First-principles data

Mg3Cd2O5 in Immm, (010) surface, 8.9 Å film by HSE06@PBE => ionization potential (IP) 6.25 eV
InAlO3 in R3c, #161, (11-20) slab, slab thickness = 5.2 Å by DFT (PBEsol) => calculated band gap 1.64 eV
InSb, (110) surface slab, approx. thickness 9 Å, Bi instead of the outermost Sb by GLLB-SC => calculated direct gap Eg,dir 1.053 eV
AlSc2N3 in C2/m, #12 by PET-OMat-S (machine-learned potential) => Debye temperature from elastic constants 895.7 K
CuGaAl in F-43m, #216 by DFT (PBEsol) => B0 100 GPa
AgAl in R-3m, #166, (11-20) slab, slab thickness = 8.9 Å by DFT (PBE) => average nearest-neighbor distance ⟨dNN⟩ 2.701 Å, vertical distance between the film's topmost and bottommost nuclei 7.249 Å, minimum interatomic distance 2.678 Å
CsI3 in Pnma, #62, Te substitutional on I (4-fold site), 1 out of 24 by DFT (PBEsol) => lattice parameter a 10.68 Å, lattice parameter b 6.803 Å, lattice parameter c 10.21 Å, volume change per atom 0.356 %
InGaSeTe, neutral Se-on-Te antisite in a sheet, 36-atom cell by PBE0@PBE (remark: doubtful) => CBM depth below vacuum 3.63 eV
NaSb in P2_1/c, #14, neutral O at an interstitial site, 32-atom supercell by DFT (r2SCAN) => largest displacement of a host atom 0.626 Å
ordered Ge0.5Si2.5N4 in Pm, #6 by DFT (PBEsol) => lattice parameter a 7.678 Å, lattice parameter b 2.939 Å, lattice parameter c 7.701 Å, crystal density 3.580 g cm⁻³, average nearest-neighbor distance ⟨dNN⟩ 1.742 Å, angle β between the conventional lattice vectors a and c 119.8 °
InGa4AlSb6 in P3m1, #156, Si substitutional on Ga (site 4 of 4), 1 out of 12 by DFT (PBE) => calculated occupied-unoccupied gap 0.000 eV
TiS3 in P21/m, sheet, 2 layers by hybrid DFT (HSE06) => ionization potential (IP) 5.84 eV
alpha-Si3N4 in P31c, #159, neutral Si vacancy (site 2 of 2), 28-atom simulation cell, N-rich chemical potentials by PBE+D3(BJ) (remark: doubtful: it includes the strain energy of another functional's geometry) => defect formation energy 8.45 eV
NbMoSe4 in Cm, #8, two-dimensional crystal, 1L by vdW-DF-cx => formation energy from the elements -0.68 eV atom⁻¹
HfSiO4 in Cmmm, #65, (010) slab, slab thickness = 16.4 Å by DFT (r2SCAN) => surface energy per unit area 1.53 J/m2
Li2VMoO4 in C2/m, #12, (010) slab, slab thickness = 4.1 Å by DFT (LDA) => total magnetic moment per atom 0.05 μB per atom